Calculated properties

| Compound | Space group | System | Method | Remark | Result |
|---|---|---|---|---|---|
| pristine (101̄0) facet of β-phase Si₃N₄ | - | surface N atom (bonded to 3 Si, and to Al of the adsorbate; 0.1 Å below the adsorbate-free surface's top heavy atom) beside reacted AlMe3 (split into CH3Al (on N) and 2 × CH3 (on Si)), surface coverage 0.76 nm⁻² | PBEsol ΔSCF on r2SCAN+rVV10 geometries | its lab check passed, but had no case like this; other products may be lower | binding energy Eb of the nitrogen 1s level with respect to the vacuum level of the surface without adsorbates (calibrated to one measured line) 404.30 eV; N 1s CLS relative to the substrate component 0.64 eV |
| reaction AlH3(N(CH3)3)* → AlH3* + N(CH3)3* on Al-terminated Al3Ta(110) precovered with 15.1 F per nm² | - | simulation cell of 1.4 nm² in the surface plane | RPBE//rev-vdW-DF2 | the layer has a lower arrangement that the search missed; the surface itself rearranges; counts from the reactant's rearranged layer; the top may be too high, as its layer is in a higher form than the reactant's; the search may have missed a lower arrangement of the layer; may include a further rebuilding of the surface; any barrier to entering the layer is left out; only an estimate, as no saddle converged | ETS relative to the gas-phase reactant 0.20 eV |
| surface reaction Al(CH₃)₃* → Al(CH₃)₂* + CH₃* on the (211) facet of Rh precovered with 1.7 acac nm⁻² | - | 1.78 nm² cell, acac: acetylacetonate | RPBE//rev-vdW-DF2 | any barrier to entering the layer is left out; only an estimate, as no saddle converged | ETS relative to the gas-phase reactant -0.65 eV |
| gas-phase dissociative ionization e⁻ + Co(CO)2(NO)(NCMe) → Co(CO)2(NCMe)⁺ (rearranged) + NO + 2 e⁻ | - | NCMe: acetonitrile | r2SCAN-D4//ωB97X-D3(BJ) | not checked against measurements | thermodynamic energy threshold E_thr at 0 K 8.70 eV |
| monoclinic hafnia | P2₁/c | vanadium on the hafnium site, charge +2, spin 1/2, about C1 symmetry, nucleus: Hf with 7 O at 2.02 to 2.25 Å, 2.2 Å from the atom with the most spin | DD-PBE0 on HSE06 geometries | hardly checked against measurements for such a metal; a lower, rearranged state exists; the isotropic part lacks core polarization | isotropic component of the ¹⁷⁷Hf hyperfine tensor -13.1 MHz; ¹⁷⁷Hf anisotropic hyperfine parameter b (A∥ = a + 2b) -0.74 MHz |
| bare Cu(111) | - | Cl atom (bonded to Si) of intact adsorbed SiCl3, coverage 1.14 per nm² | PBEsol ΔSCF on r2SCAN+rVV10 geometries | its lab check passed, but had no case like this | Cl 2p3/2 BE (vs. EF, one-point calibration to experiment) 199.02 eV |
| Ru-doped Σ3 (110) twist grain boundary of bcc Mo | - | solute coverage 1.19 atoms/nm² | DFT (r2SCAN) | this method missed its lab check | segregation energy at the most stable site, relative to the most stable site in bulk Mo (negative = bound) -0.42 eV |
| TiSi2 | Cmcm | interstitial Cd | optB86b-vdW on r2SCAN geometries | not checked against measurements; it pushes an atom of Si off its site | solution energy of Cd relative to bulk Cd 5.54 eV |
| zinc blende gallium(III) arsenide | - | arsenic–gallium defect pair (AsGa–GaAs), charge +1, spin 1/2, about Cs symmetry, nucleus: As with 4 Ga at 2.45 to 2.46 Å, 3.97 Å from the atom with the most spin, mean of 2 alike | PBEsol on HSE06 geometries | probably depends on the cell's size; sensitive to the k-mesh; the isotropic part lacks core polarization; in a test radical the isotropic part was over 25% off the all-electron value | Fermi contact hyperfine constant of ⁷⁵As 5.87 MHz; axial hyperfine interaction parameter b for ⁷⁵As (where A∥ = a + 2b) 8.55 MHz |
| IGZO (InGaZnO₄) | P2/m | lithium–tungsten defect pair (LiZn–WIn), Ga and Zn ordered in rows, charge 0, spin 1, on the In site with 6 O at a mean 2.19 Å, about C1 symmetry, nucleus: In with 6 O at 2.14 to 2.23 Å, 3.33 Å from the atom with the most spin, mean of 2 alike | r2SCAN on HSE06 geometries | sensitive to the k-mesh; the isotropic part lacks core polarization | A_iso(¹¹⁵In) 295 MHz; axial hyperfine parameter b for indium-115 (with A∥ = a + 2b) 2.49 MHz |
| Cl-terminated Si₀.₅Ge₀.₅(100)-(2×1) (one Cl per dimer atom) | - | C atom (in C6H16NSi; bonded to H, N and 2 C; one of 2 alike) of reacted SiH3(NiPr2) (split into C6H16ClNSi (with Cl from the slab, with no bond to the surface) and H (on Ge)), surface coverage 0.82 nm⁻² | r2SCAN on r2SCAN+rVV10 geometries | one random arrangement of the alloy; other products may be lower | Bader charge on C in the ground state 0.41 e; Q_Bader of C (final state, incl. core-hole charge) -0.70 e; number of electrons gained by the adsorbate on core-hole formation from Bader analysis, which overestimates the charge transfer 0.07 |
| amorphous 3:2:1 indium-gallium-zinc oxide | - | Ga atom (bonded to 4 O at 1.82 to 1.86 Å), pristine, quenched model 7 | LAK on r2SCAN geometries | such values missed their lab check; a learned potential made the glass; the sign means little, as η is near 1 | C_Q (e²qQ/h) of ⁷¹Ga 7.9 MHz |